Simulation summary

Formula	Space group	Case	Functional	Remark	Result
barium scandium tantalum oxide Ba2ScTaO6	Amm2	-	GGA-PBE	-	longest O bond length in the first coordination shell 2.205 Å
GeSi2O6	C2	uniaxially strained by -2% along [100]	GGA-PBE	-	longest O bond length in the first coordination shell 1.769 Å; ⟨ε⊥⟩ 0.363 %
TaNb3O8	C2/m	-1% uniaxial strain along [100]	GGA-PBE	-	longest O bond length in the first coordination shell 2.087 Å; ⟨ε⊥⟩ 0.399 %
barium copper oxide BaCu3O4	Cmmm	-	DFT-LDA	-	longest O bond length in the first coordination shell 1.925 Å
monoclinic barium bismuthate	C2/m	+3% equibiaxial strain in (100)	GGA-PBE	-	longest O bond length in the first coordination shell 2.390 Å; perpendicular strain ε⊥ along the (100) normal -1.834 %
sodium lanthanum titanate	Pmm2	under 5 GPa	DFT-LDA	-	longest O bond length in the first coordination shell 1.993 Å; volume change -2.301 %
lutetium gallium aluminum oxide LuGa2AlO6	Cm	-3% equibiaxial strain in (001)	GGA-PBE	-	longest O bond length in the first coordination shell 2.219 Å; perpendicular strain ε⊥ along the (001) normal 1.877 %
niobium tungsten oxide NbWO4	Pmn21	+1.2% equibiaxial strain in (001)	GGA-PBE	-	longest O bond length in the first coordination shell 2.094 Å; perpendicular strain ε⊥ along the (001) normal -1.437 %
strontium bismuth tantalum oxide Sr2BiTaO6	Pmm2	-	GGA-PBEsol	-	longest O bond length in the first coordination shell 2.362 Å
HAlO2	Pmn21	under 5 GPa	GGA-PBE	-	longest O bond length in the first coordination shell 1.450 Å; volume change -2.974 %
Ga2Al2GeO8	C2/m	uniaxially strained by -2.4% along [001]	GGA-PBE	-	longest O bond length in the first coordination shell 1.956 Å; ⟨ε⊥⟩ 0.706 %
tantalum tungsten oxide TaW2O8	Amm2	uniaxially strained by +0.8% along [010]	GGA-PBEsol	-	longest O bond length in the first coordination shell 2.105 Å; ⟨ε⊥⟩ -0.150 %
Pb2SbVO6	Amm2	uniaxially strained by -1% along [010]	GGA-PBEsol	-	longest O bond length in the first coordination shell 2.067 Å; ⟨ε⊥⟩ 0.268 %
SnGe2SiO8	C2/m	+1% uniaxial strain along [001]	GGA-PBEsol	-	longest O bond length in the first coordination shell 2.039 Å; ⟨ε⊥⟩ -0.330 %
strontium hafnium tantalum oxide SrHfTa2O8	Cm	+0.75% equibiaxial strain in (001)	GGA-PBEsol	-	longest O bond length in the first coordination shell 2.134 Å; perpendicular strain ε⊥ along the (001) normal 0.112 %
Ta2O5	Pmmn	+1.5% biaxial strain in the (100) plane	GGA-PBE	-	longest O bond length in the first coordination shell 2.262 Å; perpendicular strain ε⊥ along the (100) normal -1.122 %
σ-nickel(II) pyrophosphate	-	-1% equibiaxial strain in (001)	GGA-PBEsol	not the ground state	longest O bond length in the first coordination shell 1.560 Å; perpendicular strain ε⊥ along the (001) normal 1.063 %
niobium ruthenium oxide NbRuO4	Cmmm	+0.5% equibiaxial strain in (010)	r2SCAN meta-GGA	-	longest O bond length in the first coordination shell 2.030 Å; perpendicular strain ε⊥ along the (010) normal -0.230 %
TiO2(B)	C2/m	+3.6% uniaxial strain along [010]	GGA-PBE	-	longest O bond length in the first coordination shell 2.135 Å; ⟨ε⊥⟩ -1.021 %
strontium zirconium ruthenium oxide Sr2ZrRuO6	C2/m	uniaxially strained by -2.4% along [001]	GGA-PBE	-	longest O bond length in the first coordination shell 2.094 Å; ⟨ε⊥⟩ 0.825 %
M'-YTaO4	P2/c	+0.8% biaxial strain in the (001) plane	GGA-PBE	-	longest O bond length in the first coordination shell 2.005 Å; perpendicular strain ε⊥ along the (001) normal -0.500 %
SnSi2O6	C2	-1.2% equibiaxial strain in (100)	GGA-PBEsol	-	longest O bond length in the first coordination shell 1.639 Å; perpendicular strain ε⊥ along the (100) normal 0.931 %
niobium molybdenum oxide Nb3MoO8	C222	uniaxially strained by -1.5% along [001]	GGA-PBEsol	-	longest O bond length in the first coordination shell 2.170 Å; ⟨ε⊥⟩ 0.536 %
scandium aluminum oxide Sc3AlO6	Cm	uniaxially strained by +0.8% along [010]	GGA-PBE	-	longest O bond length in the first coordination shell 2.381 Å; ⟨ε⊥⟩ -0.161 %